First-principles data

Q: What does PET-OMat-S (machine-learned potential) give for ordered C2Si0.5Ge2.5 in Cm?
A: The elastic Debye temperature is 485.7 K.